[PBEsol] Li5CrCl8 (Cmmm), neutral Cl vacancy (next to 5 Li), 28-atom cell: calculated widest gap near the Fermi level = 1.538 eV, calculated gap between filled and empty levels = 0.000 eV
[r2SCAN+D3(BJ)] HfAsO4F (C2/m, #12), neutral point defect As_i, 28-atom supercell (remark: doubtful): calculated widest gap near the Fermi level = 1.456 eV
[HSE06] HgTeO3 (P-1, #2), point defect Cd_Hg (5-fold site), 1 out of 8: calculated widest gap near the Fermi level = 3.705 eV, calculated gap between filled and empty levels = 3.705 eV
[HSE06] YSc2Al3N6 (P-3m1, #164), point defect P_N (next to 6 Al), 1 out of 24: calculated widest gap near the Fermi level = 0.570 eV, calculated gap between filled and empty levels = 0.570 eV
[MS1] AgAuS (P21/m, #11), neutral point defect V_Au, 36-atom supercell: calculated widest gap near the Fermi level = 0.889 eV, calculated gap between filled and empty levels = 0.000 eV
[HISS] FeGa3 (P42/mnm, #136), point defect Bi_Ga (3-fold site), 1 out of 24: calculated widest gap near the Fermi level = 0.632 eV, calculated gap between filled and empty levels = 0.632 eV
[HSE12] Ca2GeO4 (Fddd, #70), point defect Sn_Ge, 1 out of 4: calculated widest gap near the Fermi level = 5.465 eV, calculated gap between filled and empty levels = 5.465 eV
[HSE06] ordered Si0.5Ge0.25Sn0.25 (P1, #1): calculated widest gap near the Fermi level = 0.351 eV, calculated gap between filled and empty levels = 0.351 eV
[HSE06] GaAlBAs3 (Cm, #8), neutral point defect B_i, 36-atom supercell: calculated widest gap near the Fermi level = 1.140 eV, calculated gap between filled and empty levels = 0.000 eV
[DD-r2SCANH] ZnInGeN3 (P21, #4): calculated widest gap near the Fermi level = 2.410 eV, calculated gap between filled and empty levels = 2.410 eV
[HISS] orthorhombic Ba2SiO4: calculated widest gap near the Fermi level = 7.230 eV, calculated gap between filled and empty levels = 7.230 eV
[HSE06] Ge7Si (Pm): calculated widest gap near the Fermi level = 0.524 eV, calculated gap between filled and empty levels = 0.524 eV
[HSE06] SiAs2, neutral point defect V_Si (site 2 of 2) in a sheet, 48-atom supercell (remark: doubtful): calculated widest gap near the Fermi level = 0.935 eV, calculated gap between filled and empty levels = 0.935 eV
[HISS] CaBi2S4, 2D slab: calculated widest gap near the Fermi level = 2.561 eV, calculated gap between filled and empty levels = 2.561 eV
[revPBE0] Tl2HgSiTe4 (I-42m), neutral Hg vacancy, 32-atom cell (remark: doubtful: a hybrid seldom loses a moment, so this one has probably kept a false state from its start): calculated widest gap near the Fermi level = 0.906 eV, net spin moment of the cell = 0.000 μB, largest spin moment on one atom = 0.000 μB
[MS1] anhydrous phase B-type Mg14Ge5O24, neutral point defect V_Mg (site 6 of 6), 86-atom supercell: calculated widest gap near the Fermi level = 3.298 eV, calculated gap between filled and empty levels = 0.231 eV
[HLE17] GaAlNP (Pmc21, #26): calculated widest gap near the Fermi level = 0.775 eV, calculated gap between filled and empty levels = 0.775 eV
[HSE06] Pb3O4 (Pbam, #55), point defect Nb_Pb (site 1 of 2), 1 out of 12 (remark: doubtful: the run may have ended in a false, metastable or unconverged electronic or spin state): calculated widest gap near the Fermi level = 0.502 eV, calculated gap between filled and empty levels = 0.000 eV, net spin moment of the cell = 0.000 μB, largest spin moment on one atom = 0.000 μB [observed: undoped Pb3O4 (red lead, P42/mbc): band gap 2.14 eV]
[TASK] SrSn2Te3 (Pmc21): calculated widest gap near the Fermi level = 1.221 eV, calculated gap between filled and empty levels = 1.221 eV
[TASK] LaO2 (Immm, #71), point defect Gd_La, 1 out of 10: calculated widest gap near the Fermi level = 4.393 eV, calculated gap between filled and empty levels = 4.393 eV
[MVS] pyrochlore La2Sn2O7, point defect Lu_La, 1 out of 8: calculated widest gap near the Fermi level = 4.073 eV, calculated gap between filled and empty levels = 4.073 eV [observed: undoped La2Sn2O7 (pyrochlore, Fd-3m): band gap 4.5 eV]
[r2SCANh] ordered In0.5Ga0.375Al0.125Sb (Pm, #6), neutral point defect In_Ga (site 2 of 3), 32-atom supercell: calculated widest gap near the Fermi level = 0.578 eV, calculated gap between filled and empty levels = 0.578 eV
[DD-r2SCANH] ordered In0.5Al0.5P0.75As0.25 (P3m1, #156), neutral point defect V_Al (next to 1 As and 3 P), 32-atom supercell (remark: doubtful: the moment doesn't fit the electron count, so bands are partly filled on this k-mesh): calculated widest gap near the Fermi level = 0.768 eV, calculated gap between filled and empty levels = 0.000 eV, net spin moment of the cell = 2 μB, largest spin moment on one atom = 0.280 μB
[LDA] ordered Mg0.875Zn0.125O (Cm, #8), neutral point defect V_O (site 7 of 8), 32-atom supercell: calculated widest gap near the Fermi level = 1.139 eV, calculated gap between filled and empty levels = 1.139 eV